Calculated properties

Na2LiGaI4 in I4/mmm, No. 139; PET-OMat-S (machine-learned potential) (remark: doubtful: the cell and its end members may not have kept one structure); energy relative to the composition-weighted average of Na3GaI4 and Li3GaI4 in their I4/mmm forms: 2.696 meV per atom
NaLi2GaI4 in I4/mmm, No. 139; PET-OMat-S (machine-learned potential) (remark: doubtful: the cell and its end members may not have kept one structure); energy relative to the composition-weighted average of Na3GaI4 and Li3GaI4 in their I4/mmm forms: 16.28 meV per atom